Calculated properties

Q: What does r²SCAN+SOC give for a neutral Br interstitial in Ba4PtPdBr2 (P2/m) (32-atom cell, from the pure elements) (remark: doubtful: it includes the strain energy of another functional's geometry)?
A: The energy of formation is -2.32 eV.

Q: What does DFT-r2SCAN give for InCdGaF6 (P312)?
A: The a is 5.607 Å and the unit cell dimension c is 5.639 Å.

Q: What does DFT-r2SCAN give for the (101) face of Ir-Ni-Zn compound IrNi₅Zn₄ (P4/mmm) (d_slab = 10.4 Å)?
A: The work function φ is 4.34 eV.

Q: What does r²SCAN+rVV10 give for the (101̄0) face of Sc-Zn compound ScZn₂ (P6₃/mmc) (d_slab = 13.5 Å)?
A: The work function φ is 3.51 eV.

Task: estimate the DFT (LDA) result for the (0001) face of Nb-Ni compound NbNi₃ (P6₃/mmc) (d_slab = 8.5 Å).
Answer: density of states N(E) averaged over approximately EF ± 0.2 eV 0.702 states/eV per atom

Task: estimate the DFT (LDA) result for GeSb₂SeTe₃ (Pm) (remark: doubtful: the gap is so narrow that the bands may be inverted).
Answer: hole conductivity effective mass (directional harmonic mean) 0.144 m0

Task: estimate the r²SCAN+rVV10 result for a nickel-for-aluminum substitution (NiAl) (site 3 of 3) in Fe-Al compound FeAl₆ (Cmcm) (site fraction 1/24).
Answer: substitution energy -0.15 eV

Q: What does DFT (LDA) give for the (001) face of marcasite-type ruthenium dinitride (d_slab = 6.7 Å)?
A: The calculated energy band gap is 0.00 eV.